MgIn<sub>2</sub>Ga [F222] was studied in MACE-MPA-0 (machine-learned potential) (remark: doubtful: the cell and its end members may not have kept one structure), where its formation energy referenced to the I4/mmm phases of In<sub>3</sub>Ga and Mg<sub>3</sub>Ga equals -27.95 meV per atom.